Computed values

When the Ti-Fe-Co compound TiFe₅Co₆ [P2/m, monoclinic] is calculated with MACE-MPA-0 (machine-learned potential), the bulk modulus is 200 GPa. We ran SevenNet-0 (machine-learned potential) on the barium tin zirconium oxide Ba₂SnZrO₆ [P4/mmm, tetragonal] and found that its bulk modulus is 145 GPa. When the tantalum niobium tungsten selenide TaNbW₂Se₈ [P6̄m2, hexagonal] is calculated with PBE+D3(BJ), the bulk modulus is 55 GPa. When the indium aluminum phosphide InAl₂P₃ [I4̄m2, tetragonal] (on the lattice of InAl2As3) is calculated with PET-OMAD-S (machine-learned potential), the bulk modulus is 47 GPa. When CdAs₂O₆ [P3̄1m, trigonal] is calculated with MACE-MPA-0 (machine-learned potential), the bulk modulus is 132 GPa. When InGaSb2 [P3m1] is calculated with DFT (LDA), the bulk modulus is 50 GPa. We ran AM05 on rock-salt VC [Fm-3m] and found that its bulk modulus is 327 GPa. When the hafnium tin sulfide HfSnS₄ [Pc, monoclinic] is calculated with SevenNet-l3i5 (machine-learned potential), the bulk modulus is 57 GPa.